Simulation summary

compound; space group; case; theory; remark; result
the bcc Mo(001) / 6.7 O atoms per nm² / bcc Mo(001) junction; -; listed from the bottom up, close-packed rows parallel; r2SCAN meta-GGA; an idealized interface; "⟨q_Bader⟩ of interlayer O -1.15 e; shortest O–Mo interatomic distance 1.99 Å"
the gas-phase ion-pair formation e⁻ + RuFCl3 → RuFCl2⁺ + Cl⁻ + e⁻; -; -; PBE0-D3(BJ)//ωB97X-D3(BJ); "not checked against measurements; a ground state's spin is unsure"; minimum energy thermochemically required for the reaction at 0 K 8.60 eV
fluorinated bixbyite Y2O3(111) surface (3.1 bridging F/nm²); -; "surface Y atom (bonded to 3 O and 3 F; 1.3 Å below the surface's top heavy atom)"; HSE06 ΔSCF on r2SCAN+rVV10 geometries; "its lab check passed, but had no case like this; less sure for a transition metal in a compound"; XPS chemical shift of Y 3d5/2 from the substrate component 1.16 eV
CHNH2* → NH2* + CH* over Ni-terminated δ-Ni2Si (100) (b < a < c); -; -; rev-vdW-DF2; this method missed its lab check; forward barrier E_a,fwd, referenced to the adsorbed reactant 1.40 eV
reaction Cu(hfac)2(g) + 2 Al(C2H5)3(g) → CuAl2(s) + 3/2 CF3CHCHC(CF3)O(g) + 6 C2H4(g) + HCHO(g) + 3/2 CO(g) + 3 HF(g); -; hfac: hexafluoroacetylacetonate; rev-vdW-DF2; this method missed its lab check, putting depositions too far uphill; "reaction energy without zero-point or thermal corrections 5.14 eV; free energy of reaction, ΔG_r, at 200 °C and a partial pressure of 1 bar for each gas -2.69 eV; free energy of reaction, ΔG_r, at 300 °C and a partial pressure of 1 bar for each gas -4.18 eV; free energy of reaction, ΔG_r, at 400 °C and a partial pressure of 1 bar for each gas -5.65 eV"
V_O+2H near the interface of a-SiO2 on a-InGaZnO4 (model 2); -; 0.5 Å into the amorphous SiO2 from interface 2; HSE06 hybrid DFT; "one site in one model; includes a wider rearrangement of the stack; the passivant doesn't stay bonded at the defect; binding against interstitial H probably comes from the glass's unlike sites, not an attraction; not checked against measurements"; dissociation energy into 2 separate interstitial H atoms 5.0 Å into amorphous SiO2 (positive if bound), Fermi level at midgap in amorphous InGaZnO4 0.91 eV
gas-phase dissociation Si(O)Me⁻ → SiO⁻ + CH3; -; -; ωB97M-V//ωB97X-D3(BJ); not checked against measurements; reaction energy for dissociation at 0 K 2.78 eV
low-density amorphous InGaZnO4 (4.75 g/cm³); -; "O atom (bonded to 1 Ga and 2 Zn; 3.12 Å from the defect) at an O vacancy holding one H (charge +1; as H on metal; the missing O was bonded to 1 In, 1 Ga and 1 Zn; nearest metals Zn at 1.8 Å, Ga at 2.2 Å, In at 2.2 Å, Ga at 3.2 Å and Zn at 3.7 Å)"; LAK on r2SCAN geometries; "such values missed their lab check; a learned potential made the glass"; ¹⁷O quadrupolar coupling constant C_Q 5.39 MHz
β-Si3N4; P63/m; vacancy of N next to a vacancy of Si, on the N site with 3 Si neighbours at a mean 1.74 Å, net spin 0 μB at charge -1 and 1 μB at charge -2, in a metastable form at charge -2; r2SCAN meta-GGA; "one charge is never the lowest (negative U); such energies were too low in their lab check"; "vertical emission energy for radiative electron capture at charge state -1 0.16 eV; vertical excitation energy from the VBM to the defect level, initial charge state -1 4.83 eV"
Si(100)(2×1)-H, one H atop each dimer atom; -; "etch step (*Si)2SiF2 + HF(g) + H2O(g) → (*Si)SiF3 + *SiH + H2O(g) (HF breaking the Si-Si back bond, with H2O as the proton's relay; once the site has reacted with 1 HF), 1.18 nm² cell"; r2SCAN+rVV10; this method missed its lab check on barriers; "activation energy from the adsorbed state 1.21 eV; transition-state energy relative to the separated reactants 0.36 eV; reverse reaction barrier with the products still adsorbed 1.77 eV"
N vacancy near the pseudomorphic Al0.25Ga0.75N/GaN(0001) interface; -; 6.2 Å into the GaN from interface 2, the N face, (000-1), of GaN against Al0.25Ga0.75N, at a site bonded to 4 Ga, Fermi level at the VBM of GaN, against N2 molecules; r2SCAN meta-GGA; "one site in one model; not checked against measurements"; "formation energy (q = +3) 2.00 eV; formation energy (q = +2) 1.94 eV; formation energy (q = +1) 1.83 eV; formation energy (q = 0) 4.27 eV; formation energy (q = -1) 6.87 eV"
surface reaction WO2Cl2* + SiI3* ⟶ WO2Cl* + SiClI3* on the Si-terminated tetragonal WSi2(112) slab; -; -; RPBE//rev-vdW-DF2; "this method puts whole depositions too far uphill; an adsorbate has partly split"; energy of reaction with all species adsorbed separately 0.34 eV